Within HSE06+D3, beta-oxygen (O) ((0001) in-plane biaxial strain of +2%) (remark: doubtful: two programs disagree under rVV10) is found to have a volume per atom of 19.7 A^3/atom.